DFT results

Crystal & Symmetry & Case & Functional & Remark & Vacuum work function [eV] \\
\hline
ZrSnSe₄ & - & gallium replacing tin in a sheet, 25% Ga & GGA-PBEsol & - & 5.95 \\
TiMoSi4 & C2/m & (001) surface, 21.2 Å film & HSE03 & - & 4.33 \\
Hf2ZrNi & P4/mmm & (110) surface, 11.2 Å film & WC & - & 3.35 \\
BaPt₂Zn₄ & - & thin (100)-oriented layer, about 8 Å thick (on the ordered crystal's own axes) & HSEsol & - & 3.87 \\
Ca₆Zn₅Ga & Cmmm, #65 & (010) facet, 22.9 Å film & GGA-PBEsol & - & 3.10 \\
BaZn₃Ga & I4mm, #107 & (100) facet, 9.0 Å film & GGA-PBEsol & - & 3.50 \\
LaYRuCu & - & (110) film, about 7 Å thick, with Au for the outermost Cu & rMS-RPBEl & - & 3.07 \\
ScHfAu₄ & C2/m, #12 & (010) facet, 3.5 Å film & GGA-PBEsol & - & 4.24 \\
Sc₃Pt₂Ga₃ & P6̄2m, #189 & (101̄0) facet, 18.3 Å film & optB88-vdW & - & 3.97 \\
IrCuAl₂ & Cmme, #67 & (110) facet, 6.4 Å film & rev-vdW-DF2 & - & 5.07 \\
Ta₂WN₃ & P6̄m2, #187 & (112̄0) facet, 8.7 Å film & GGA-PBEsol & - & 4.58 \\
Ba₆Sr₈Ni & R3̄, #148 & (0001) facet, 13.9 Å film & GGA-PBEsol & - & 2.52 \\
Nb2WTiC4 & R3m & (11-20) surface, 7.7 Å film & BEEF-vdW & - & 4.21 \\
TiTa2C2 & C2/c & (110) surface, 17.7 Å film & r²SCAN & - & 3.75 \\
TiNb3CN3 & R3m & (11-20) surface, 6.2 Å film & r²SCAN & - & 3.51 \\
Al5S8 & F-43m & (001) surface, 4.9 Å film & HSE & doubtful & 6.59 \\